Simulation summary

Na2Ti3O7 (P21/m, monoclinic) by PBE0 (remark: the highest of several in any direction) -> ν_LO(Γ) 982 1/cm
ZnCo2O4 (Fd-3m, cubic) by revPBE (remark: the highest of several) -> ν_LO(Γ) 614 1/cm
tetragonal BiOI (P4/nmm, tetragonal) by HSE06+D3 (remark: the highest of several in any direction) -> ν_LO(Γ) 523 1/cm
scheelite SrWO4 (I41/a, tetragonal) by r²SCAN+D3 (remark: the highest of several in any direction) -> ν_LO(Γ) 908 1/cm
rhombohedral CrBr3 by B3LYP (remark: it relaxed far from the starting structure; the highest of several in any direction) -> ν_LO(Γ) 301 1/cm
anosovite-type Ta3N5 by BLYP (remark: the highest of several in any direction) -> ν_LO(Γ) 897 1/cm
monoclinic GaTe by r²SCAN0 (remark: the highest of several in any direction) -> ν_LO(Γ) 284 1/cm
inverse spinel NiFe2O4 (Imma) by HSE06+D3 (remark: D3 may have made this false; the highest of several in any direction) -> ν_LO(Γ) 728 1/cm
scheelite-type BaMoO4 (I41/a) by r²SCAN (remark: the highest of several in any direction) -> ν_LO(Γ) 914 1/cm
KTaO3 (Pm-3m, cubic) by GGA-PBEsol (remark: the highest of several) -> ν_LO(Γ) 789 1/cm
SiP2O7 (Pa-3) by revPBE+D3 (remark: the highest of several) -> ν_LO(Γ) 1302 1/cm
rock-salt TiN (Fm-3m) by revPBE (remark: the same as its TO mode, since it is a metal in this method) -> ν_LO(Γ) 493 1/cm
HgCr2S4 (Fd-3m) by r²SCAN+D4 (remark: the highest of several; with HSE06's ε∞) -> ν_LO(Γ) 381 1/cm
Ba2CuTeO6 (C2/m, monoclinic) by r²SCAN (remark: the highest of several in any direction; with HSE06's ε∞) -> ν_LO(Γ) 720 1/cm
rock-salt LaS (Fm-3m) by GGA-PBEsol (remark: the same as its TO mode, since it is a metal in this method) -> ν_LO(Γ) 268 1/cm
Cs2HfF6 (P-3m1, trigonal) by r²SCAN (remark: the highest of several in any direction) -> ν_LO(Γ) 540 1/cm
orthorhombic PdSe2 by B3LYP (remark: it relaxed far from the starting structure; the highest of several in any direction) -> ν_LO(Γ) 247 1/cm
cubic SrTiO3 (Pm-3m, cubic) by GGA-PBE (remark: the highest of several) -> ν_LO(Γ) 731 1/cm
Sc3CrO6 (R-3) by PBE0 (remark: the highest of several in any direction) -> ν_LO(Γ) 751 1/cm
bismuthinite (Bi2S3) (Pnma) by r²SCAN+D4 (remark: the highest of several in any direction) -> ν_LO(Γ) 306 1/cm
tetragonal Na3SbS4 (P-421c) by r²SCAN+D4 (remark: the highest of several in any direction) -> ν_LO(Γ) 404 1/cm
perovskite YTiO3 by HSE06 (remark: the highest of several in any direction) -> ν_LO(Γ) 693 1/cm
rutile MgF2 (P42/mnm, tetragonal) by revPBE (remark: the highest of several in any direction) -> ν_LO(Γ) 575 1/cm
B1 NbC by PBE+D3 (remark: the same as its TO mode, since it is a metal in this method) -> ν_LO(Γ) 542 1/cm
gurimite (Ba3V2O8) by r²SCANh (remark: the highest of several in any direction) -> ν_LO(Γ) 953 1/cm
cubic CoO (Fm-3m, cubic) by optB86b-vdW (remark: the mean of the levels into which its lower symmetry splits it; the same as its TO mode, since it is a metal in this method) -> ν_LO(Γ) 364 1/cm; vs measured: zone-centre LO phonon 542 cm⁻¹ (NaCl structure)
double perovskite Ba2MgWO6 (Fm-3m, cubic) by HSE06 (remark: the highest of several) -> ν_LO(Γ) 713 1/cm
wurtzite BeO by r²SCAN0 (remark: the highest of several in any direction) -> ν_LO(Γ) 1146 1/cm; vs measured: zone-centre LO phonon 1085 cm⁻¹ (wurtzite, single crystal, A1)
1T-ZrSe2 (P-3m1) by RPBE (remark: it relaxed far from the starting structure; the highest of several in any direction) -> ν_LO(Γ) 245 1/cm
NaCl-type YbS by GGA-PBE (remark: the same as its TO mode, since it is a metal in this method) -> ν_LO(Γ) 215 1/cm; vs measured: zone-centre LO phonon 276 cm⁻¹ (77 K, IR)
chalcopyrite CuFeS2 by HSE06+D3 (remark: D3 may have made this false; the highest of several in any direction) -> ν_LO(Γ) 415 1/cm
NiWO4 (P2/c, monoclinic) by HSEsol (remark: the highest of several in any direction) -> ν_LO(Γ) 932 1/cm